First-principles data

We ran TASK on a Ga vacancy near the interface of Al2O3 on GaN(0001) (6.1 Å into the GaN from interface 1, the Ga face, (0001), of GaN against Al2O3, at a site bonded to 4 N) (remark: one site in one model; the same calculation in HSE06 missed its lab check) and found that its Et − Ev (0/-1), GaN is 0.91 eV and its Et − Ev (-1/-2), GaN is 1.30 eV.
When an O vacancy near the interface of SiO2 on the polar faces of GaN (1.4 Å into the amorphous SiO2 from interface 2, the N face, (000-1), of GaN against SiO2, at a site bonded to 2 Si) is calculated with HISS (remark: one site in one model; a metastable level in HSE06; the same calculation in HSE06 missed its lab check), the Et − Ev (+1/0), GaN is 1.56 eV.